| crystal | symmetry | case | functional | remark | result |
|---|---|---|---|---|---|
| CrAl2 | Pnma | spins alternating (010) planes | DFT-PBEsol | - | DOS near EF (about ±0.4 eV) 0.660 states/eV per atom; highest spin moment of any atom 1.705 Bohr magnetons; ΔE vs. ferromagnetic start 22.81 meV per Cr atom |
| YRh2GaSn | P4/nmm | - | DFT-PBEsol | - | ΔEf -0.73 eV per atom |
| tetragonal LuO8Ta2Y | I-4 | - | HSE06+BSE | doubtful | electron–hole binding energy of the lowest direct excitonic state 1.127 eV; EX (lowest bright state) 5.390 eV; refractive index at 589 nm including excitonic effects 2.094 |
| monoclinic Cu4O6PbSr | C2/m | - | DFT-HSE06 | - | calculated band-gap energy 0.00 eV |